Computed values

Task: estimate the LDA result for Ni₂ZrGe₃ (space group I4/mmm, no. 139).
Answer: density of states N(E) averaged over approximately EF ± 0.4 eV 0.414 states/eV per atom

Task: estimate the PBEsol result for Ga₂Ca₃Ge₄ (space group C2/m, no. 12).
Answer: Debye temperature (elastic) 300.3 K

Q: What does r²SCAN+rVV10 give for the neutral Tl vacancy (V_Tl) (site 1 of 2) in Tl₂O (space group R-3m, no. 166) (24-atom host supercell, O-rich regime)?
A: The defect formation energy is 0.72 eV.

Task: estimate the mBEEF result for a (0001) surface slab of AlFe₂ (≈10-Å-thick layer, film plane {111} in the underlying cubic frame).
Answer: total magnetic moment per atom 1.51 μB/atom

Task: estimate the PBEsol+DMFT result for Ni₃La₄Sb₈ (space group P-4m2, no. 115).
Answer: highest long-lived on-site d-electron moment in the paramagnetic (PM) phase 0.079 μ_B and maximum equal-time d-shell moment 0.989 μ_B

Q: What does HSE12s give for ZnHg₂MgSe₄ (space group I-42m, no. 121)?
A: The volume per atom is 26.8 Å^3/atom.

Q: What does r2SCAN give for neutral Al on the As site (Al_As) (site 3 of 7) in AlGa₇As₇Sb (space group R3m, no. 160) (48-atom host supercell, chemical potentials taken from the elemental phases) (remark: doubtful)?
A: The defect formation energy is 3.66 eV.

Task: estimate the HSE06 result for Fe replacing Zn (Fe_Zn) in chalcopyrite SnZnAs₂ (space group I-42d, no. 122) (on 1 of 8 sublattice sites).
Answer: calculated largest eigenvalue gap in the neighborhood of the Fermi level 0.651 eV, calculated ε(lowest unoccupied) − ε(highest occupied) 0.651 eV, total spin magnetic moment of the cell 4 μ_B and largest atomic spin magnetic moment 3.457 μ_B
Experiment gives undoped SnZnAs2 (I-42d) a band gap of 0.7 eV.

Q: What does PBEsol give for Br replacing Se (Br_Se) (next to 1 Nb and 2 Se) in a sheet of NbSe₅ (on 1 of 30 sublattice sites)?
A: The lattice parameter a is 3.453 Å, the unit-cell edge length b is 12.55 Å, the thickness d from the bottommost to the topmost atom is 4.681 Å, the avg. dopant–NN distance (3 neighbors) is 2.907 Å and the areal strain based on area per atom is 0.703 %.

Q: What does r2SCAN give for InPt₆Mg₅ (space group Immm, no. 71)?
A: The lattice parameter a is 4.208 Å, the unit-cell edge length b is 7.130 Å, the cell length c is 12.63 Å, the mass density is 12.33 g/cm^3, the mean NN distance is 2.730 Å and the closest atom–atom distance is 2.719 Å.

Q: What does HSE06 give for Y substituting for La in LaRuSi2 (space group P21/m) (1 in 8)?
A: The density of states N(E) averaged over approximately EF ± 0.4 eV is 0.304 states/eV per atom.

Task: estimate the LDA result for 1T-HfTe₂.
Answer: density of states N(E) averaged over approximately EF ± 0.4 eV 0.281 states/eV per atom